{"formula": "triclinic C16H18N4Na2O12V2", "sg": "P-1", "xc": "r²SCAN+rVV10 shifted to the HSE06 gap", "calculated blueshift of the absorption onset from the bandgap [eV]": 0.00, "direct absorption edge (α = 10 μm⁻¹) [eV]": 2.44, "α_dir(589 nm) [per μm]": 0.00, "theoretical maximum power conversion efficiency of a 0.5 μm thick solar cell from direct absorption [%]": 14.0}
{"formula": "orthorhombic RbHgICl2", "sg": "Pmmn", "xc": "r²SCAN+rVV10", "energy above the convex hull [meV/atom]": 45, "cohesive energy [eV atom⁻¹]": 2.38, "mass density [g cm⁻³]": 5.04, "energy of formation including the spin-orbit interaction [eV atom⁻¹]": -1.249}
{"formula": "monoclinic Ca4RhPd", "sg": "C2/c", "xc": "r2SCAN", "interband part of Im ε(ω) at a photon energy of 0.5 eV": 58, "interband part of Im ε(ω) at a photon energy of 0.75 eV": 43, "interband part of Im ε(ω) at a photon energy of 1 eV": 31, "interband part of Im ε(ω) at a photon energy of 1.25 eV": 21, "interband part of Im ε(ω) at a photon energy of 1.5 eV": 17, "interband part of Im ε(ω) at a photon energy of 2 eV": 10}
{"formula": "tetragonal PbGaF5", "sg": "I4/m", "xc": "r²SCAN + SOC", "spin-orbit-induced spin splitting in the valence band [meV]": 0.00, "spin-splitting coefficient α_VB [eV Å]": 0.00, "spin splitting Δ_CB [meV]": 0.00, "k-linear conduction-band spin-splitting coefficient [eV Å]": 0.00}
{"formula": "tetragonal Ba5AgSi2", "sg": "I4/mcm", "xc": "r2SCAN", "N_5d(E_F) of Ba in states/(eV·Ba atom)": 0.59, "N_4d(E_F) of Ag in states/(eV·Ag atom)": 0.011, "N_3p(E_F) of Si in states/(eV·Si atom)": 0.44}
{"formula": "orthorhombic Ba3SnO", "sg": "Imma", "xc": "r²SCAN+rVV10", "closest Ba–O contact distance [Å]": 2.72, "closest Ba–Sn contact distance [Å]": 3.67}
{"formula": "tetragonal Mg2ZrIn4Sn", "sg": "I4/mmm", "xc": "r2SCAN", "elastic tensor component C11 [GPa]": 87.1, "elastic tensor component C12 [GPa]": 41.6, "elastic tensor component C13 [GPa]": 55.2, "elastic tensor component C33 [GPa]": 92.0, "elastic tensor component C44 [GPa]": 30.4, "elastic tensor component C66 [GPa]": 26.7}
{"formula": "hexagonal CrNbSe4", "sg": "P-6m2", "xc": "r²SCAN+rVV10", "volume [Å³ per atom]": 21.6}
{"formula": "Sb2Te", "sg": "Cmcm", "xc": "r²SCAN+rVV10", "electron occupation of the 5p subshell per tellurium atom": 4.1, "occupied Te 5p band center relative to the Fermi level [eV]": -3.24}
{"formula": "Nb6Ru5Cu", "sg": "Immm", "case": "99Ru Mössbauer spectrum", "xc": "r2SCAN", "⟨δ⟩ relative to Ru metal [mm/s]": 0.09}
{"formula": "orthorhombic Ba2ZnBiSb", "sg": "Cmc21", "xc": "r²SCAN+rVV10", "electron effective mass [m_e]": 0.16}
{"formula": "LiGeSbSe3", "sg": "P3m1", "xc": "r2SCAN", "calculated minimum direct band gap [eV]": 0.90, "bandgap calculated with spin–orbit coupling (SOC) [eV]": 0.73}